DFT results

compound & space group & case & theory & remark & result \\
\hline
Cd5SnSTeSe4 & Cm & - & MACE-MPA-0 (machine-learned potential) & - & V/N 25.1 Å^3/atom \\
PdTe5 & C2/m & (001) plane strained biaxially by +2% & PBEsol+SOC & - & calculated electronic band gap 0.00 eV \\
MgIn2 & I4/mmm & - & optB86b-vdW & - & V/N 24.1 Å^3/atom \\
InGa3BAs5 & R3m & at 2 GPa & DFT-PBEsol & - & V/N 21.3 Å^3/atom \\
Cs2Hg2Br2I3Cl & Pm & -1.6% uniaxial strain along [001] & DFT-PBEsol & - & V/N 42.7 Å^3/atom \\
FePd3B4 & Pmm2 & spins up-up-down & DFT-r2SCAN & doubtful & energy relative to the FM-initialized state -3.452 meV per Fe atom \\
Li2PdAl & F-43m & - & DFT-PBEsol & - & shear modulus (VRH average) 33.66 GPa; VRH-averaged elastic modulus E 87.81 GPa; stiffness matrix element C11 96.73 GPa; stiffness matrix element C12 63.84 GPa; stiffness matrix element C44 54.16 GPa; Voigt-Reuss-Hill Poisson ratio ν_VRH 0.304 \\
Ba2UNiO6 & Fm-3m & - & Hartree-Fock & - & maximum atom-resolved spin moment 1.901 μB \\